Simulation summary

[PBE] BiFeLaO₆Sc [R3] (remark: not the ground state; doubtful: it includes the strain energy of another functional's geometry): ΔE_mix vs. R3 ScBi₂FeO₆ and R3 ScLa₂FeO₆ = -19.55 meV atom⁻¹